First-principles data

Compound & Functional & Work of separation (WoS) [J/m²] & Shortest nearest-neighbor distance across the interface [Å] & Interface dipole potential [eV] \\
\hline
R3c LiTaO3(11-20) on R3c LiNbO3(11-20) & r2SCAN+rVV10 & 3.11 & 2.01 & 0.0337 \\
Fm-3m NaCl(100) on I41/a SrWO4(001) & r2SCAN+rVV10 & 0.616 & 2.29 & -0.454 \\